Calculated properties

ordered Sn0.0625Ge0.0625Si0.875 [P-42m, tetragonal] (+4.5% uniaxial strain parallel to [001]) was studied in r2SCAN, where its average transverse strain equals -1.113 %. Within r2SCAN, Al2GaAsSb2 [Imm2, orthorhombic] (under 3 GPa) is found to have a volume of 25.9 Å^3/atom. Ta2N3 [P-3m1, trigonal] was studied in r2SCAN (remark: doubtful: it includes the strain energy of another functional's geometry), where its formation energy equals -0.89 eV atom⁻¹. FeCoB [Pbcm] (+1.5% uniaxial strain along [001]) was studied in revPBE, where its calculated energy band gap equals 0.00 eV. Sr3HfMn2O9 [P4/mmm] was studied in LAK (remark: not the ground state), where its calculated energy band gap equals 0.00 eV. antiperovskite SnSc3C (in the unit cell of Sc3AlC) was studied in r2SCAN, where its ν (Hill average) equals 0.184, its speed of sound (longitudinal, polycrystalline) equals 6.968 km/s, its transverse sound velocity vt of the polycrystalline aggregate equals 4.334 km/s and its θD from elastic constants equals 539.3 K. Measurements on AlPO4 (α-quartz type, P3121) find a Poisson's ratio of 0.09 (298 K, Hill average from single-crystal constants, ultrasonic pulse), a longitudinal speed of sound of 5.29 km/s (298 K, Hill average from single-crystal constants, ultrasonic pulse) and a transverse speed of sound of 3.55 km/s (298 K, Hill average from single-crystal constants, ultrasonic pulse). cristobalite-type AlPO4 [I-4, tetragonal] was studied in BLYP, where its elastic stiffness constant C13 equals 15.17 GPa, its elastic stiffness constant C33 equals 65.38 GPa, its elastic stiffness constant C44 equals 20.84 GPa, its ν (Hill average) equals 0.103, its speed of sound (longitudinal, polycrystalline) equals 5.260 km/s and its transverse sound velocity vt of the polycrystalline aggregate equals 3.498 km/s. Within PW91+U, VTi3O8 [C2/m, monoclinic] ((100) plane strained biaxially by -1.5%) is found to have a magnetic moment per atom of 0.08 μB per atom. ordered InP0.6As0.4 [R3m, rhombohedral] was studied in PET-OMat-S (machine-learned potential) (remark: without LO-TO splitting), where its highest-frequency Γ mode without LO–TO splitting equals 308 cm⁻¹. Within LDA, ordered Ti0.5Zr0.5N [P-6m2, hexagonal] is found to have a formation energy of -2.28 eV atom⁻¹. Within Stillinger-Weber (force field), a sheet of WTe2 (+2% biaxial strain in its plane) is found to have an E_strain of 9.167 meV per atom and a mean in-plane 2D stress (positive = tensile) of 1.915 N/m. Zn4Mg3O7 [R3m, rhombohedral] ((11-20) plane strained biaxially by -1%) was studied in SevenNet-l3i5 (machine-learned potential), where its volume equals 12.2 Å^3/atom. 2H-PbI2 [P-3m1, trigonal] ((0001) plane strained biaxially by -1.2%) was studied in PBE+D3(BJ), where its ε⊥ (normal to the (0001) plane) equals 1.182 %. Within PBE, Ga10Au2Fe9 [C2/m, monoclinic] is found to have a lattice constant a of 10.12 Å, a b-axis lattice constant of 7.671 Å, a c-axis lattice parameter of 7.929 Å and a lattice angle β of the conventional cell of 103.9 degrees. Sn2InAu [P-6m2, hexagonal] was studied in MACE-MPA-0 (machine-learned potential), where its volume equals 27.0 Å^3/atom. Within PET-OMAD-S+D3(BJ) (machine-learned potential), Mo2S3Te [P3m1] (+4.5% uniaxial strain along [0001], other dimensions held) is found to have an E_strain of 8.707 meV per atom and an axial stress under uniaxial loading (tensile positive) of 3.039 GPa. Within PBEsol, LiNbO2 [P63/mmc] (-3.6% uniaxial strain along [0001], other dimensions held) is found to have an average nearest-neighbor distance of 2.071 Å, a minimum first-shell coordination distance d_min of Li of 2.057 Å and a maximum distance from Li to its first-shell neighbors of 2.057 Å. Heusler Zn2AgAu was studied in PBE, where its electronic DOS in a window of about ±0.2 eV centered on the Fermi energy equals 0.244 states/eV per atom, its ⟨vF⟩ equals 14.11 10⁵ m/s, its G_VRH equals 21.57 GPa, its VRH Young's modulus equals 60.61 GPa, its elastic stiffness constant C11 equals 112.3 GPa and its elastic stiffness constant C12 equals 102.9 GPa. NbHfCN [P-6m2, hexagonal] was studied in r2SCAN, where its electronic DOS in a window of about ±0.2 eV centered on the Fermi energy equals 0.376 states/eV per atom and its ⟨vF⟩ equals 6.231 10⁵ m/s. Within WC, rocksalt BiLu (+0.8% uniaxial strain parallel to [111]) is found to have a volume of 29.0 Å^3/atom. Measurements on CdTe (F-43m) find a shear modulus of 14.2 GPa and a Young's modulus of 38.4 GPa. Within Stillinger-Weber (force field), wurtzite CdTe is found to have a G_VRH of 19.95 GPa, a VRH Young's modulus of 51.77 GPa, an elastic stiffness constant C11 of 70.59 GPa, an elastic stiffness constant C12 of 30.36 GPa, an elastic stiffness constant C13 of 26.96 GPa and an elastic stiffness constant C33 of 74.06 GPa. Within PBEsol, Al4ZnMgO8 [F-43m, cubic] (remark: doubtful) is found to have a directionally averaged hole effective mass (harmonic mean) of 1.076 m_e. Sn2Ag3Au3 [Amm2, orthorhombic] ((001) plane strained biaxially by -1.2%) was studied in PBE, where its lattice constant a equals 5.028 Å, its b-axis lattice constant equals 5.914 Å, its c-axis lattice parameter equals 10.44 Å, its density equals 12.32 g cm⁻³, its average nearest-neighbor distance equals 2.927 Å and its minimum first-shell coordination distance d_min of Au equals 2.922 Å. Within PBEsol, L11 CuNi [R-3m, rhombohedral] is found to have a volume of 10.7 Å^3/atom. Within PBEsol, a sheet of Al5Ga3Te4Se4 (+0.8% biaxial strain in its plane) (remark: doubtful) is found to have an ionization potential of 5.27 eV. Hg3CdSeTe3 [P4/mmm, tetragonal] was studied in r2SCAN, where its electronic DOS in a window of about ±0.2 eV centered on the Fermi energy equals 0.468 states/eV per atom. Ge2BiSbTe5 [P1, triclinic] was studied in PET-OMat-S (machine-learned potential), where its volume equals 33.5 Å^3/atom. Within PBE, wurtzite GaAs ((0001) plane strained biaxially by +1.2%) is found to have an ε⊥ (normal to the (0001) plane) of -0.390 %. Within PBE, ScGaAlN3 [Imm2] (+2% biaxial strain in the (001) plane) is found to have a lattice constant a of 3.087 Å, a b-axis lattice constant of 4.475 Å, a c-axis lattice parameter of 8.969 Å, a density of 4.923 g cm⁻³, an average nearest-neighbor distance of 2.102 Å and a minimum first-shell coordination distance d_min of Ga of 2.086 Å. Within PBEsol, ordered Ta0.25Nb0.75C [Pmm2, orthorhombic] is found to have an electronic DOS in a window of about ±0.4 eV centered on the Fermi energy of 0.225 states/eV per atom. Within SevenNet-l3i5 (machine-learned potential), SnSrI2 [P-3m1, trigonal] is found to have an elastic stiffness constant C44 of 3.79 GPa, a ν (Hill average) of 0.354, a speed of sound (longitudinal, polycrystalline) of 2.590 km/s, a transverse sound velocity vt of the polycrystalline aggregate of 1.230 km/s and a θD from elastic constants of 113.5 K. Cu2InGaSe4 [I-4] (+0.75% biaxial strain in the (110) plane) was studied in PBE, where its E_strain equals 0.781 meV per atom and its average in-plane normal stress (+ tensile, − compressive) equals 0.772 GPa.